Computed values

| crystal | space group | method | computed lowest direct bandgap [eV] |
|---|---|---|---|
| RaMn₂Sb₂ | I4/mmm, #139 | HSE06 | 1.27 |